Computed values

[r2SCAN on HSE06 geometries] monoclinic gallium oxide, Ca on the Ga site neighboring a Li interstitial defect, charge +1, spin 1/2, on the Ga site with 6 O at a mean 2.00 Å, about C1 symmetry, nucleus: Ga with 6 O at 1.94 to 2.07 Å, 4.39 Å from the atom with the most spin (remark: the isotropic part lacks core polarization; in a test radical the isotropic part was over 25% off the all-electron value): isotropic ⁶⁹Ga hyperfine coupling a = -14.9 MHz, axial ⁶⁹Ga hyperfine coupling b (A∥ = a + 2b) = 0.88 MHz
[r2SCAN on HSE06 geometries] wurtzite GaN (P63mc), Li on Ga's site next to S on N's site, charge 0, spin 1/2, about Cs symmetry, nucleus: Ga with 4 N at 1.92 to 1.97 Å, 1.97 Å from the atom with the most spin (remark: the isotropic part lacks core polarization; in a test radical the isotropic part was over 25% off the all-electron value): isotropic ⁶⁹Ga hyperfine coupling a = -99.5 MHz, axial ⁶⁹Ga hyperfine coupling b (A∥ = a + 2b) = 2.55 MHz